First-principles data

Calculations on ZrNi2Si2 (I4/mmm) (r2SCAN structure) with r2SCAN + SOC yield a mean Fermi velocity vF of 5.60 ×10⁵ m/s.